VGaO<sub>4</sub> in No. 63, in the AlVO<sub>4</sub> lattice; r2SCAN (remark: doubtful); conduction-band effective mass: 2.81 mₑ
ordered GaSe<sub>0.75</sub>S<sub>0.25</sub> in No. 8, +1.5% shear, axes [010] and [100]; SCAN (remark: doubtful); conduction-band effective mass: 0.39 mₑ
C<sub>6</sub>H<sub>6</sub>O<sub>4</sub> in No. 4, P = 2 GPa; r2SCAN+D3(BJ)-ATM; conduction-band effective mass: 1.99 mₑ
tetragonal NbYO<sub>4</sub> in No. 88, +2% biaxial strain parallel to (001); LDA; conduction-band effective mass: 1.96 mₑ
C<sub>10</sub>H<sub>12</sub>P<sub>2</sub>O<sub>8</sub>S<sub>2</sub> in No. 2; HISS (remark: doubtful); conduction-band effective mass: 2.41 mₑ
Sn<sub>6</sub>Pb<sub>2</sub>Se<sub>7</sub>S in No. 8, +2% biaxial strain parallel to (010); mBJ; conduction-band effective mass: 0.23 mₑ
H<sub>2</sub>TeAsF<sub>5</sub> in No. 4; LDA; conduction-band effective mass: 1.05 mₑ
CsRbLi2Br4 in Imm2, +1.2% shear strain between [100] and [010]; optPBE-vdW; conduction-band effective mass: 0.38 mₑ
Hf<sub>3</sub>Si<sub>3</sub>N<sub>8</sub> in No. 146, +3% biaxial strain parallel to (0001); MS2 (remark: doubtful); conduction-band effective mass: 0.85 mₑ
In<sub>4</sub>CuAg<sub>3</sub>Te<sub>8</sub> in No. 81; r2SCAN; conduction-band effective mass: 0.05 mₑ
fcc Xe; HSE06+D3; conduction-band effective mass: 0.45 mₑ
β-FeSi<sub>2</sub>, -1.5% biaxial strain parallel to (100); TASK; conduction-band effective mass: 6.27 mₑ
C26H26S2 in P-1, at 4 GPa; r2SCAN+D3(BJ); conduction-band effective mass: 2.07 mₑ
C<sub>14</sub>H<sub>18</sub>Br<sub>2</sub>At<sub>2</sub>N<sub>2</sub> in No. 2, uniaxial [100] strain of +1.5%; PBEsol (remark: doubtful); conduction-band effective mass: 3.37 mₑ
COTe in No. 160, P = 0.5 GPa; HSE06+D3; conduction-band effective mass: 0.99 mₑ
CO2 in P42/mnm, at 1 GPa; PBEsol+D3; conduction-band effective mass: 1.12 mₑ
YNaCl<sub>2</sub>Br<sub>2</sub> in No. 160; PBEsol; conduction-band effective mass: 1.57 mₑ
C<sub>6</sub>H<sub>8</sub>N<sub>2</sub>O<sub>4</sub>S in No. 11; LDA (remark: doubtful); conduction-band effective mass: 4.50 mₑ
Zn2Hg2SSe3 in R3m; EV93; conduction-band effective mass: 0.06 mₑ
kesterite ZnAg<sub>2</sub>SiS<sub>4</sub>, (001)-plane biaxial strain: -4.5%, cell clamped out of plane; PBEsol; conduction-band effective mass: 0.21 mₑ
CuLiRbAs in No. 11, +1% biaxial strain parallel to (001); GLLB-SC; conduction-band effective mass: 0.43 mₑ
Ag<sub>2</sub>YNaCl<sub>6</sub> in No. 146, P = 6 GPa; PBEsol (remark: doubtful: it relaxed to a cell whose proportions differ from the given one's by over 8%); conduction-band effective mass: 0.41 mₑ
NaCu2VS4 in P-42m; PBEsol; conduction-band effective mass: 2.78 mₑ
TlZn2I5 in C2, on the lattice of CsZn2I5; AM05 (remark: doubtful); conduction-band effective mass: 0.98 mₑ
Cd<sub>4</sub>BeSe<sub>5</sub> in No. 82; PBEsol+D3(BJ); conduction-band effective mass: 0.09 mₑ
Mo<sub>2</sub>TiHfO<sub>10</sub> in No. 2, +2.4% strain along the [001] axis, no transverse cell relaxation; PBEsol; conduction-band effective mass: 1.00 mₑ
Mo<sub>2</sub>ZrO<sub>8</sub> in No. 164, uniaxial [1-100] strain of -1%; vdW-DF-C09; conduction-band effective mass: 0.78 mₑ
Zn<sub>3</sub>PbSSe<sub>3</sub> in No. 25, uniaxial [010] strain of +0.5%; GLLB-SC; conduction-band effective mass: 0.30 mₑ
AlZn<sub>2</sub>NaSe<sub>4</sub> in No. 39; PBEsol; conduction-band effective mass: 0.15 mₑ
C<sub>8</sub>H<sub>8</sub>Br<sub>4</sub> in No. 14, P = 0.5 GPa; HSE06+D3(BJ) (remark: doubtful); conduction-band effective mass: 2.02 mₑ
monoclinic CBr<sub>4</sub> in No. 15; LDA; conduction-band effective mass: 2.74 mₑ
C<sub>6</sub>H<sub>4</sub>Br<sub>2</sub>O<sub>2</sub>Se in No. 7; r2SCAN+D3(BJ) (remark: doubtful); conduction-band effective mass: 1.02 mₑ